Computed values

| formula | symmetry | case | theory | remark | result | experimental value |
|---|---|---|---|---|---|---|
| MgBeSnPbAs4 | I-4 | - | PET-MAD-S 1.6 (machine-learned potential) | - | elastic Debye temperature 258.3 K | - |
| MgZn4S3Te2 | Cm | neutral copper interstitial defect (Cu_{i}), 30-atom supercell | r2SCAN meta-GGA | doubtful: the moment doesn't fit the electron count, so bands are partly filled on this k-mesh | net spin moment of the cell 0.875 μB; largest spin moment on one atom 0.078 μB | - |
| Ir4Ni5 | I4/mmm | (100) surface, 7.8 Å film | DFT-LDA | - | density of states within about 0.2 eV of the Fermi level 1.897 states/eV per atom; spin polarisation near the Fermi level -20.21 %; largest spin moment on one atom 0.590 μB | - |
| Sc2NiIn | P4/mmm | neutral scandium self-interstitial (Sc_{i}), 32-site supercell, all Δμ = 0 relative to the elemental phases | r2SCAN meta-GGA | - | defect formation energy 3.39 eV | - |
| Cs2Mn3Te4 | Ibam | bismuth-for-tellurium substitution (BiTe), 1/16 substitution | PBE0 | not the ground state | calculated gap between filled and empty levels 1.560 eV; net spin moment of the cell 59 μB; largest spin moment on one atom 4.521 μB | - |
| Ti2Ru3Sb2 | R3m | bismuth-for-antimony substitution (BiSb) (11-fold site), 1/14 substitution | r2SCAN meta-GGA | - | lattice constant a 4.379 Å; lattice constant c 21.32 Å; mean distance from the doped site to its 11 nearest neighbours 2.932 Å; change in volume per atom 0.412 % | - |
| MoFeIr6 | P4/mmm | neutral Fe vacancy, 32-atom cell | r2SCAN meta-GGA | not the ground state | mean outward shift of the defect site's first shell of neighbours -0.002 Å; largest shift of a host atom 0.042 Å | - |
| BaCuSn | C2/m | - | GGA-PBEsol | - | density of states within about 0.2 eV of the Fermi level 0.593 states/eV per atom | - |
| ScTlGeBr6 | P312 | (11-20) surface, 10.5 Å film | HSE06 hybrid DFT | - | electron affinity 3.19 eV | - |
| LaYPdCu | F-43m | silver-for-copper substitution (AgCu), 1/8 substitution | r2SCAN+rVV10 | - | substitution energy -0.21 eV | - |
| SrIn2P2 | R-3m | - | r2SCAN meta-GGA | - | hole mass (harmonic mean over directions) 0.143 m_e | - |
| Sc3Sb2S | P-3m1 | (10-10) surface, 13.6 Å film | r2SCAN meta-GGA | - | density of states within about 0.2 eV of the Fermi level 0.417 states/eV per atom | - |
| ReSeTe | - | neutral antisite tellurium on the selenium sublattice (TeSe) (site 2 of 2) in a sheet, 36-atom supercell | r2SCAN+D3(BJ) | - | calculated widest gap near the Fermi level 1.176 eV; calculated gap between filled and empty levels 1.176 eV | - |
| IrNi3Se8 | P-3m1 | two-dimensional (2D) nanosheet, 1L nanosheet | r2SCAN+D3(BJ) | - | work function 5.49 eV | - |
| ramsdellite TiO2 | Pnma | W substituting for Ti, 1 in 8 | HSE06 hybrid DFT | - | calculated widest gap near the Fermi level 2.620 eV; calculated gap between filled and empty levels 0.874 eV; net spin moment of the cell 2 μB | undoped TiO2 (anatase, I41/amd): band gap = 3.23 eV |
| La2Si2O7 | P4_32_12 | - | AM05 | - | mean electron mass 2.52 electron masses | - |
| (0 1 0)-oriented Zr5CN4 surface | Immm | thickness t = 4.6 Å | r2SCAN+D3(BJ)-ATM | - | work function 2.44 eV | - |
| (10-10)-oriented Mo2C surface | P-31m | thickness t = 4.5 Å | HSE06 hybrid DFT | - | calculated band gap 0.00 eV | bulk Mo2C (hexagonal, L'3 type, P63/mmc): band gap = 0 eV (a metal, no gap) |
| Sn4S3Se2Te3 | P3m1 | neutral tin monovacancy (VSn) (site 2 of 4), 36-site supercell, all Δμ = 0 relative to the elemental phases | HSE06+D3(BJ) | doubtful: it includes the strain energy of another functional's geometry | defect formation energy 0.47 eV | - |
| C15 TaCo2 | - | ruthenium-for-tantalum substitution (RuTa), 1/8 substitution | r2SCAN meta-GGA | - | substitution energy -0.13 eV | - |
| CrSeI | P2_1/m | - | TM | - | net moment 1.00 μB per atom | - |
| Au5Sn | R32 | platinum-for-tin substitution (PtSn), x_Pt = 25% | r2SCAN meta-GGA | - | lattice constant a 5.086 Å; lattice constant c 14.53 Å; mean distance from the doped site to its 12 nearest neighbours 2.903 Å; change in volume per atom -1.734 % | - |
| orthorhombic CaFeO3 | - | - | r2SCAN+rVV10 | - | net moment 0.77 μB per atom | - |
| (0 0 1)-oriented Sr2TaN3 surface | C2/c | thickness t = 18.7 Å | GGA-PBEsol | - | electron affinity 2.20 eV | - |